Computed values

VIrSi (space group F-43m, no. 216) by r²SCAN → density 9.644 g/cm³, mean distance to the nearest neighbour 2.475 Å, lattice constant a 5.717 Å, mean distance from the Ir site to its 8 nearest neighbours 2.475 Å
LaAlSe₃ (space group P6₃/mmc, no. 194) by GGA-PBEsol → density 4.918 g/cm³, mean distance to the nearest neighbour 2.570 Å, lattice constant a 4.572 Å, lattice constant c 15.03 Å, mean distance from the La site to its 6 nearest neighbours 2.960 Å
Li₄AgI₅ (space group R-3m, no. 166) by GGA-PBE → density 4.603 g/cm³, mean distance to the nearest neighbour 3.023 Å, lattice constant a 4.287 Å, lattice constant c 52.36 Å, mean distance from the I site to its 6 nearest neighbours 3.029 Å
NaLaHfNbO₆ (space group F-43m, no. 216) by r²SCAN → density 6.670 g/cm³, mean distance to the nearest neighbour 2.172 Å, lattice constant a 8.078 Å, mean distance from the Nb site to its 6 nearest neighbours 1.995 Å
Cu₃CS (space group Pmmm, no. 47) by GGA-PBE → density 6.021 g/cm³, mean distance to the nearest neighbour 2.080 Å, lattice constant a 2.672 Å, lattice constant b 3.823 Å, lattice constant c 6.337 Å, mean distance from the S site to its 6 nearest neighbours 2.570 Å
In3NSb2 (space group P3m1) by r²SCAN → density 5.923 g/cm³, mean distance to the nearest neighbour 2.507 Å, lattice constant a 4.258 Å, lattice constant c 10.75 Å, mean distance from the Sb site to its 4 nearest neighbours 2.773 Å
Ca₂BiTaO₆ (space group I4/m, no. 87) by GGA-PBE → density 6.502 g/cm³, mean distance to the nearest neighbour 2.128 Å, lattice constant a 5.839 Å, lattice constant c 8.482 Å, mean distance from the Ta site to its 6 nearest neighbours 1.999 Å
MgCdCu₂O₄ (space group Pm, no. 6) by r²SCAN → density 5.479 g/cm³, mean distance to the nearest neighbour 1.975 Å, lattice constant a 5.205 Å, lattice constant b 3.416 Å, lattice constant c 5.617 Å, β of the conventional cell 95.90 °
MgZnO₂ (space group Cm, no. 8), 44% unlike-species pairs, Cm ordering by GGA-PBEsol → density 4.261 g/cm³, mean distance to the nearest neighbour 1.969 Å, lattice constant a 11.77 Å, lattice constant b 3.268 Å, lattice constant c 7.621 Å, β of the conventional cell 103.9 °
InGa₃S₄ (space group P3m1, no. 156) by PBE+D3(BJ) → density 4.133 g/cm³, mean distance to the nearest neighbour 2.401 Å, lattice constant a 3.668 Å, lattice constant c 15.60 Å, mean distance from the S site to its 3 nearest neighbours 2.401 Å
Zn₂SSe (space group R3m, no. 160) by GGA-PBE → density 4.603 g/cm³, mean distance to the nearest neighbour 2.388 Å
Hg₅S₃Se₂ (space group R3m, no. 160) by GGA-PBEsol → density 7.813 g/cm³, mean distance to the nearest neighbour 2.563 Å, lattice constant a 4.224 Å, lattice constant c 51.88 Å, mean distance from the Hg site to its 4 nearest neighbours 2.590 Å